- La2CoC (Immm): r²SCAN+rVV10 net moment 0.0 μB per atom
- Na2GeTeO6 (R3): r2SCAN net moment 0.0 μB per atom